According to DFT-PBE, O on the N site (site 4 of 6) in GaAl₅N₆ [#8] (dopant: O, 8.33%) has an a-axis length of 11.57 Å, a unit-cell edge length b of 3.157 Å, a unit-cell edge length c of 7.478 Å, a doped-site bond distance d_avg, averaged over the 4 nearest neighbours of 1.978 Å and a ΔV_atom/V_atom of 1.642 %.
According to DFT-PBE, Pd substituting for Ir in fcc Ir [Fm-3m] (1 in 27) has an a-axis length of 3.874 Å, a doped-site bond distance d_avg, averaged over the 12 nearest neighbours of 2.760 Å and a ΔV_atom/V_atom of 0.153 %.
According to DFT-PBE, TiSiTaC3 [Imm2] has an a-axis length of 3.264 Å, a unit-cell edge length b of 3.269 Å and a unit-cell edge length c of 14.26 Å.
At the DFT-PBE level, Na₂SeO [#123] shows an a-axis length of 2.916 Å and a unit-cell edge length c of 7.789 Å.
According to DFT-PBEsol, Nb on the Ti site in TiTaC [#74] (site fraction 1/8) has an a-axis length of 6.280 Å, a unit-cell edge length b of 6.285 Å, a unit-cell edge length c of 8.046 Å, a doped-site bond distance d_avg, averaged over the 3 nearest neighbours of 2.176 Å and a ΔV_atom/V_atom of 0.300 %.
According to DFT-PBE, Mn on the W site in TaW₂Si₆ [#12] (site fraction 1/6) has an a-axis length of 8.567 Å, a unit-cell edge length b of 3.219 Å, a unit-cell edge length c of 9.744 Å, a doped-site bond distance d_avg, averaged over the 10 nearest neighbours of 2.596 Å and a ΔV_atom/V_atom of -1.415 %.
At the DFT-PBEsol level, MgAg₂SnS₄ [#82] shows an a-axis length of 5.743 Å and a unit-cell edge length c of 11.25 Å.
According to DFT-PBE, GaAlP2 [P-4m2] has an a-axis length of 3.896 Å and a unit-cell edge length c of 5.503 Å.
At the DFT-PBEsol level, Mo on the Fe site (14-fold site) in Fe₆Al₂C [#123] (site fraction 1/24) shows an a-axis length of 3.819 Å, a unit-cell edge length c of 6.728 Å, a doped-site bond distance d_avg, averaged over the 2 nearest neighbours of 2.014 Å and a ΔV_atom/V_atom of 1.420 %.
At the DFT-r2SCAN level, S on the N site (site 4 of 4) in W₃Mo₅N₈ [#187] (dopant: S, 4.17%) shows an a-axis length of 2.863 Å, a unit-cell edge length c of 23.14 Å, a doped-site bond distance d_avg, averaged over the 6 nearest neighbours of 2.320 Å and a ΔV_atom/V_atom of 1.796 %.
According to DFT-PBE, C substituting for N (site 1 of 3) in Hf2Zr3N5 [C2/m] (10% C) has an a-axis length of 10.79 Å, a unit-cell edge length b of 3.236 Å, a unit-cell edge length c of 7.944 Å, a doped-site bond distance d_avg, averaged over the 6 nearest neighbours of 2.272 Å and a ΔV_atom/V_atom of 0.798 %.
According to DFT-PBEsol, CSi₃ [#115] has an a-axis length of 3.409 Å and a unit-cell edge length c of 5.006 Å.